Calculations on Ba2SrRuO6 [Fm-3m, #225] with DFT-r2SCAN yield a states at the Fermi level per eV per atom of its element (Ba 5d) of 0.14, a states at the Fermi level per eV per atom of its element (Sr 4d) of 0.064, a states at the Fermi level per eV per atom of its element (Ru 4d) of 2.50 and a states at the Fermi level per eV per atom of its element (O 2p) of 0.56.
Calculations on ZrRhIrIn [F-43m, #216] with DFT-r2SCAN yield a states at the Fermi level per eV per atom of its element (Zr 4d) of 0.45, a states at the Fermi level per eV per atom of its element (Rh 4d) of 1.09, a states at the Fermi level per eV per atom of its element (Ir 5d) of 0.67, a states at the Fermi level per eV per atom of its element (In 5s) of 0.035 and a states at the Fermi level per eV per atom of its element (In 5p) of 0.28.
With r2SCAN+rVV10, we obtain for La5Zr2S12 [C2/m, #12] a states at the Fermi level per eV per atom of its element (La 5d) of 0.10, a states at the Fermi level per eV per atom of its element (La 4f) of 0.081, a states at the Fermi level per eV per atom of its element (Zr 4d) of 0.064 and a states at the Fermi level per eV per atom of its element (S 3p) of 0.94.
With DFT-r2SCAN, we obtain for CoV4S8 [P63/mmc] a states at the Fermi level per eV per atom of its element (Co 3d) of 0.027, a states at the Fermi level per eV per atom of its element (V 3d) of 0.12 and a states at the Fermi level per eV per atom of its element (S 3p) of 0.013.
With r2SCAN+rVV10, we obtain for Sn3Te [P4/mmm, #123] a states at the Fermi level per eV per atom of its element (Sn 5s) of 0.064, a states at the Fermi level per eV per atom of its element (Sn 5p) of 0.37, a states at the Fermi level per eV per atom of its element (Te 5s) of 0.019 and a states at the Fermi level per eV per atom of its element (Te 5p) of 0.15.
Calculations on TiTa8Nb2 [C2/m, #12] with DFT-r2SCAN yield a states at the Fermi level per eV per atom of its element (Ti 3d) of 1.51, a states at the Fermi level per eV per atom of its element (Ta 5d) of 1.11 and a states at the Fermi level per eV per atom of its element (Nb 4d) of 1.08.
With DFT-r2SCAN, we obtain for LiMgGa4 [P-6m2, #187] a states at the Fermi level per eV per atom of its element (Ga 4s) of 0.020 and a states at the Fermi level per eV per atom of its element (Ga 4p) of 0.34.
With DFT-r2SCAN, we obtain for SrMg2Ga4Al [R-3m, #166] a states at the Fermi level per eV per atom of its element (Sr 4d) of 0.54, a states at the Fermi level per eV per atom of its element (Ga 4s) of 0.12, a states at the Fermi level per eV per atom of its element (Ga 4p) of 0.37 and a states at the Fermi level per eV per atom of its element (Al 3p) of 0.27.
With DFT-r2SCAN, we obtain for PuIr4B4 [P42/n] a states at the Fermi level per eV per atom of its element (Pu 6d) of 0.22, a states at the Fermi level per eV per atom of its element (Pu 5f) of 0.71, a states at the Fermi level per eV per atom of its element (Ir 5d) of 0.28 and a states at the Fermi level per eV per atom of its element (B 2p) of 0.079.
Calculations on LaCuAu3 [Cmcm, #63] with DFT-r2SCAN yield a states at the Fermi level per eV per atom of its element (La 5d) of 0.73, a states at the Fermi level per eV per atom of its element (La 4f) of 0.099, a states at the Fermi level per eV per atom of its element (Cu 3d) of 0.079 and a states at the Fermi level per eV per atom of its element (Au 5d) of 0.061.
With DFT-r2SCAN, we obtain for Ti6Ni5Ga [P-1] a states at the Fermi level per eV per atom of its element (Ti 3d) of 0.88, a states at the Fermi level per eV per atom of its element (Ni 3d) of 0.41, a states at the Fermi level per eV per atom of its element (Ga 4s) of 0.022 and a states at the Fermi level per eV per atom of its element (Ga 4p) of 0.33.
Calculations on Ba5SrAu3 [P2/m, #10] with DFT-r2SCAN yield a states at the Fermi level per eV per atom of its element (Ba 5d) of 0.84, a states at the Fermi level per eV per atom of its element (Sr 4d) of 0.51 and a states at the Fermi level per eV per atom of its element (Au 5d) of 0.023.
Calculations on Zr3TiSn2 [Ibam] with DFT-r2SCAN yield a states at the Fermi level per eV per atom of its element (Zr 4d) of 0.80, a states at the Fermi level per eV per atom of its element (Ti 3d) of 0.71, a states at the Fermi level per eV per atom of its element (Sn 5s) of 0.004 and a states at the Fermi level per eV per atom of its element (Sn 5p) of 0.11.
Calculations on Zn4Ga5Al2 [C2/m, #12] with DFT-r2SCAN yield a states at the Fermi level per eV per atom of its element (Zn 3d) of 0.012, a states at the Fermi level per eV per atom of its element (Ga 4s) of 0.11, a states at the Fermi level per eV per atom of its element (Ga 4p) of 0.30 and a states at the Fermi level per eV per atom of its element (Al 3p) of 0.28.
With DFT-r2SCAN, we obtain for SrAuIn4 [Pmma, #51] a states at the Fermi level per eV per atom of its element (Sr 4d) of 0.35, a states at the Fermi level per eV per atom of its element (Au 5d) of 0.087, a states at the Fermi level per eV per atom of its element (In 5s) of 0.12 and a states at the Fermi level per eV per atom of its element (In 5p) of 0.35.
Calculations on Ta3WMo4 [P4/mmm, #123] with DFT-r2SCAN yield a states at the Fermi level per eV per atom of its element (Ta 5d) of 0.32, a states at the Fermi level per eV per atom of its element (W 5d) of 0.23 and a states at the Fermi level per eV per atom of its element (Mo 4d) of 0.50.
With DFT-r2SCAN, we obtain for SrPdPt3B [P6/mmm, #191] a states at the Fermi level per eV per atom of its element (Sr 4d) of 0.16, a states at the Fermi level per eV per atom of its element (Pd 4d) of 0.46, a states at the Fermi level per eV per atom of its element (Pt 5d) of 0.35 and a states at the Fermi level per eV per atom of its element (B 2p) of 0.20.
Calculations on MnRh2Pt [P4/mmm, #123] with DFT-r2SCAN yield a states at the Fermi level per eV per atom of its element (Mn 3d) of 0.30, a states at the Fermi level per eV per atom of its element (Rh 4d) of 0.85 and a states at the Fermi level per eV per atom of its element (Pt 5d) of 0.43.
With DFT-r2SCAN, we obtain for TiTaVIr [Pmmm, #47] a states at the Fermi level per eV per atom of its element (Ti 3d) of 0.39, a states at the Fermi level per eV per atom of its element (Ta 5d) of 0.31, a states at the Fermi level per eV per atom of its element (V 3d) of 0.92 and a states at the Fermi level per eV per atom of its element (Ir 5d) of 0.22.
With DFT-r2SCAN, we obtain for Ca3Pd2In9 [Immm, #71] a states at the Fermi level per eV per atom of its element (Ca 3d) of 0.26, a states at the Fermi level per eV per atom of its element (Pd 4d) of 0.18, a states at the Fermi level per eV per atom of its element (In 5s) of 0.030 and a states at the Fermi level per eV per atom of its element (In 5p) of 0.26.
With DFT-r2SCAN, we obtain for ZrFe4Zn8 [I4/mmm, #139] a states at the Fermi level per eV per atom of its element (Zr 4d) of 1.05, a states at the Fermi level per eV per atom of its element (Fe 3d) of 1.05 and a states at the Fermi level per eV per atom of its element (Zn 3d) of 0.017.
Calculations on Pt2AlSn4 [R-3m] with DFT-r2SCAN yield a states at the Fermi level per eV per atom of its element (Pt 5d) of 0.12, a states at the Fermi level per eV per atom of its element (Al 3p) of 0.12, a states at the Fermi level per eV per atom of its element (Sn 5s) of 0.058 and a states at the Fermi level per eV per atom of its element (Sn 5p) of 0.21.
Calculations on Sn3As2P [I4/mmm, #139] with DFT-r2SCAN yield a states at the Fermi level per eV per atom of its element (Sn 5s) of 0.14, a states at the Fermi level per eV per atom of its element (Sn 5p) of 0.20, a states at the Fermi level per eV per atom of its element (As 4s) of 0.023, a states at the Fermi level per eV per atom of its element (As 4p) of 0.25 and a states at the Fermi level per eV per atom of its element (P 3p) of 0.26.
With DFT-r2SCAN, we obtain for B2 TiRh [Pm-3m] a states at the Fermi level per eV per atom of its element (Ti 3d) of 1.54 and a states at the Fermi level per eV per atom of its element (Rh 4d) of 0.97.